{"compound": "Hf2SnSe5Te", "space_group": "Cm", "system": "neutral selenium monovacancy (VSe) (site 4 of 5), supercell of 27 atoms", "method": "rVV10", "DOS near EF (about ±0.4 eV) [states/eV per atom]": 0.363}
{"compound": "LaAg3Zn2", "space_group": "P6/mmm", "system": "neutral lanthanum monovacancy (VLa), supercell of 36 atoms", "method": "hybrid DFT (HSE06)", "DOS near EF (about ±0.4 eV) [states/eV per atom]": 0.449}
{"compound": "infinite-layer CaCuO2", "system": "substitutional tungsten impurity at the calcium site (WCa), site fraction 1/8", "method": "MS-B86bl", "DOS near EF (about ±0.4 eV) [states/eV per atom]": 0.302}
{"compound": "AgBF5", "space_group": "P4/n", "system": "O substituting for F (2-fold site), 10% O", "method": "DFT (LDA)", "DOS near EF (about ±0.4 eV) [states/eV per atom]": 0.252}
{"compound": "Ga6S6TeSe2", "space_group": "C2/m", "method": "rMS-RPBEl", "DOS near EF (about ±0.4 eV) [states/eV per atom]": 0.208}
{"compound": "Sr6IrPt", "space_group": "P-31c", "method": "DFT (PBEsol)", "DOS near EF (about ±0.4 eV) [states/eV per atom]": 0.600}
{"compound": "Fe2Ru4InGa", "space_group": "P4/mmm", "method": "DFT (r2SCAN)", "DOS near EF (about ±0.4 eV) [states/eV per atom]": 0.793, "near-EF spin polarization [%]": 48.50, "max. atomic spin moment ms [μB]": 3.191}
{"compound": "zeta′-Au5Sn", "system": "substitutional tungsten impurity at the gold site (WAu) (next to 9 Au and 3 Sn), site fraction 1/20", "method": "DFT (PBEsol)", "DOS near EF (about ±0.4 eV) [states/eV per atom]": 0.387}
{"compound": "NiBi2", "space_group": "Pa-3", "method": "r2SCAN+rVV10", "DOS near EF (about ±0.4 eV) [states/eV per atom]": 0.515}
{"compound": "Zr5Ti5Ge6", "space_group": "Amm2", "system": "neutral germanium-on-titanium antisite defect (GeTi) (8-fold site), supercell of 32 atoms", "method": "hybrid DFT (HSE06)", "DOS near EF (about ±0.4 eV) [states/eV per atom]": 0.412}
{"compound": "MgTiIrPt", "space_group": "I-4m2", "system": "substitutional nickel impurity at the platinum site (NiPt), site fraction 1/8", "method": "DFT (PBEsol)", "remark": "doubtful: the average over energy may be far from the value at the Fermi level itself, and can even change the other way", "DOS near EF (about ±0.4 eV) [states/eV per atom]": 0.401}
{"compound": "Ti2Rh3Cu", "space_group": "P-3m1", "system": "neutral copper monovacancy (VCu), supercell of 36 atoms", "method": "HISS", "DOS near EF (about ±0.4 eV) [states/eV per atom]": 0.223}
{"compound": "Ta2Co", "space_group": "I4/mcm", "system": "substitutional tin impurity at the cobalt site (SnCo), site fraction 1/8", "method": "DFT (PBEsol)", "DOS near EF (about ±0.4 eV) [states/eV per atom]": 0.946}
{"compound": "Sr2Pd5P2", "space_group": "P4/mmm", "method": "DFT (r2SCAN)", "DOS near EF (about ±0.4 eV) [states/eV per atom]": 0.354}
{"compound": "Re3As7", "space_group": "Im-3m", "system": "substitutional germanium impurity at the arsenic site (GeAs) (next to 1 As and 3 Re), site fraction 1/28", "method": "hybrid DFT (HSE06)", "DOS near EF (about ±0.4 eV) [states/eV per atom]": 0.336}
{"compound": "V6IrAl", "space_group": "Pm-3", "system": "neutral iridium monovacancy (v(Ir)), supercell of 32 atoms", "method": "rSCAN", "DOS near EF (about ±0.4 eV) [states/eV per atom]": 1.040}
{"compound": "Te3As4", "space_group": "R-3m", "system": "P substituting for As (3-fold site), 1 in 16", "method": "HSE12", "remark": "doubtful", "DOS near EF (about ±0.4 eV) [states/eV per atom]": 0.161}
{"compound": "ZrTi2Ir2RhIn3", "space_group": "Amm2", "method": "DFT (LDA)", "remark": "doubtful: the average over energy may be far from the value at the Fermi level itself, and can even change the other way", "DOS near EF (about ±0.4 eV) [states/eV per atom]": 0.604}
{"compound": "InGaP2", "space_group": "P4/mmm", "method": "BEEF-vdW", "DOS near EF (about ±0.4 eV) [states/eV per atom]": 0.493, "energy relative to the composition-weighted average of InP and GaP in their Fm-3m forms [meV per atom]": 46.69}
{"compound": "Co3AuN", "space_group": "Pm-3m", "method": "DFT (PBEsol)", "DOS near EF (about ±0.4 eV) [states/eV per atom]": 1.071, "near-EF spin polarization [%]": -65.85, "max. atomic spin moment ms [μB]": 1.365, "magnetocrystalline anisotropy energy E_MCA (positive favors an easy axis) [meV per atom]": 0.000, "MAE density (easy axis if positive) [MJ/m³]": 0.000, "orbital magnetic moment μL of the most magnetic species [μB]": 0.027}
{"compound": "CrTiWN3", "space_group": "P3m1", "method": "r2SCAN-L", "DOS near EF (about ±0.4 eV) [states/eV per atom]": 0.544}
{"compound": "La2Ru3CoGa4", "space_group": "C222", "system": "Cu substituting for Ru (site 2 of 3), 1 in 9", "method": "hybrid DFT (HSE06)", "remark": "doubtful: the average over energy may be far from the value at the Fermi level itself, and can even change the other way", "DOS near EF (about ±0.4 eV) [states/eV per atom]": 0.331}
{"compound": "La3Ni7Cu2", "space_group": "C2/m", "method": "HISS", "DOS near EF (about ±0.4 eV) [states/eV per atom]": 0.391}
{"compound": "Y2Pd6B", "space_group": "Fm-3m", "system": "substitutional zinc impurity at the palladium site (ZnPd), site fraction 1/24", "method": "DFT (PBEsol)", "DOS near EF (about ±0.4 eV) [states/eV per atom]": 0.412}
{"compound": "Ti3TaNb2GeSi2", "space_group": "Amm2", "method": "HISS+SOC", "DOS near EF (about ±0.4 eV) [states/eV per atom]": 0.494, "energy relative to the composition-weighted average of Ti3Nb3GeSi2 and Ti3Ta3GeSi2 in their P-62m forms [meV per atom]": 0.088}
{"compound": "Ca2La2Ag8Si7Ge", "space_group": "I4/mmm", "system": "closely spaced dopants", "method": "HISS", "DOS near EF (about ±0.4 eV) [states/eV per atom]": 0.219}
{"compound": "Ag9ZnIn2", "space_group": "P4/mmm", "system": "substitutional tin impurity at the indium site (SnIn), site fraction 1/4", "method": "DFT (PBEsol)", "DOS near EF (about ±0.4 eV) [states/eV per atom]": 0.276}
{"compound": "HfTaV2Ge2", "space_group": "P4mm", "system": "substitutional titanium impurity at the hafnium site (Ti(Hf)), site fraction 1/4", "method": "optPBE-vdW", "DOS near EF (about ±0.4 eV) [states/eV per atom]": 0.517}
{"compound": "NbV2Ga2", "space_group": "C2/m", "system": "neutral niobium monovacancy (v(Nb)), supercell of 30 atoms", "method": "TASK", "DOS near EF (about ±0.4 eV) [states/eV per atom]": 0.602}
{"compound": "Ca3Cu2Ga9", "space_group": "Immm", "system": "substitutional silicon impurity at the gallium site (SiGa) (6-fold site), doped with 11.1% silicon", "method": "DFT (PBEsol)", "DOS near EF (about ±0.4 eV) [states/eV per atom]": 0.315}
{"compound": "Mg8Al15Ge", "space_group": "C2", "method": "DFT (r2SCAN)", "DOS near EF (about ±0.4 eV) [states/eV per atom]": 0.407}
{"compound": "Al (aluminum)", "space_group": "I4/mmm", "method": "HISS", "DOS near EF (about ±0.4 eV) [states/eV per atom]": 0.324}